Simulation summary

r²SCAN predicts that Ga2Ag2Sr (P4/nmm) has a width of hyperbolic range of 0.00 eV and a mean interband ε2 from 800 to 2500 nm of 37.

r²SCAN predicts that ordered ScMg1.5Zn1.5 (Pm) has a width of hyperbolic range of 0.00 eV and a mean interband ε2 from 800 to 2500 nm of 37.

r2SCAN+rVV10 gives YGeBi (Cmcm) a width of hyperbolic range of 0.00 eV and a mean interband ε2 from 800 to 2500 nm of 32.

r²SCAN gives Ba2Ni5Zn12 (R-3m) a width of hyperbolic range of 0.00 eV and a mean interband ε2 from 800 to 2500 nm of 41.

r²SCAN gives ordered Zr0.75Ti0.25 (Pmmn) a width of hyperbolic range of 0.00 eV and a mean interband ε2 from 800 to 2500 nm of 50.

r²SCAN predicts that PdIr3Y4 (P4/mmm) has a width of hyperbolic range of 0.00 eV and a mean interband ε2 from 800 to 2500 nm of 42.

r²SCAN predicts that CaIrInGa (Cmc21) has a width of hyperbolic range of 0.00 eV and a mean interband ε2 from 800 to 2500 nm of 26.

r²SCAN gives Ni3N (P6322) a width of hyperbolic range of 0.00 eV and a mean interband ε2 from 800 to 2500 nm of 35.

r²SCAN predicts that NiTa5 (C2/m) has a width of hyperbolic range of 0.00 eV and a mean interband ε2 from 800 to 2500 nm of 56.

r²SCAN gives Al3CuIr2Zr2Hf (Amm2) a width of hyperbolic range of 0.38 eV and a mean interband ε2 from 800 to 2500 nm of 34.

r²SCAN predicts that Pt2TaTi (P4/mmm) has a width of hyperbolic range of 0.00 eV and a mean interband ε2 from 800 to 2500 nm of 28.

r²SCAN gives alpha-Sn2Pd a width of hyperbolic range of 0.00 eV and a mean interband ε2 from 800 to 2500 nm of 39.

r²SCAN gives In4NiLa (Pmma) a width of hyperbolic range of 0.00 eV and a mean interband ε2 from 800 to 2500 nm of 46.

r²SCAN gives SnIr2Hf2 (P4/mbm) a width of hyperbolic range of 0.00 eV and a mean interband ε2 from 800 to 2500 nm of 52.

r²SCAN gives Sn2NbTi5 (I4/mmm) a width of hyperbolic range of 0.00 eV and a mean interband ε2 from 800 to 2500 nm of 42.

r²SCAN predicts that In3IrZr12 (P4/mmm) has a width of hyperbolic range of 0.00 eV and a mean interband ε2 from 800 to 2500 nm of 54.